Calculated properties

a shorted capacitor of wurtzite AlN (0001) between W(110) electrodes, 8 cation planes thick, bcc W strained to fit the film, abrupt single-domain model, polarized from bottom to top, with one N vacancy in the outermost layer at the bottom interface, one per 42 Å², neutral cell, planes counted from the interface that the polarization points away from
functional: r2SCAN+rVV10
remark: not checked against measurements
local cation–anion polar displacement normal to the interface at cation plane 8: 0.64 Å